First-principles data

Q: What does r2SCAN meta-GGA give for Ag2Sc2S3Se (C2) ((001)-plane biaxial strain: +2%)?
A: The first-shell Se bond distance (max.) is 2.695 Å and the ε⊥ (normal to the (001) plane) is -3.111 %.

Q: What does r2SCAN meta-GGA give for Mg4ZnS2Se3 (Imm2) ((001)-plane biaxial strain: +0.75%)?
A: The first-shell Se bond distance (max.) is 2.576 Å and the ε⊥ (normal to the (001) plane) is -1.028 %.

Q: What does r2SCAN meta-GGA give for PdSe2F (C2221) (+3% uniaxial strain along [100])?
A: The first-shell Se bond distance (max.) is 2.830 Å and the mean transverse strain ε_trans is -0.962 %.

Task: estimate the r²SCAN+rVV10 result for orthorhombic tin monoselenide (Pnma) (uniaxial strain ε = -0.8% along [100]).
Answer: first-shell Se bond distance (max.) 2.768 Å and mean transverse strain ε_trans 0.208 %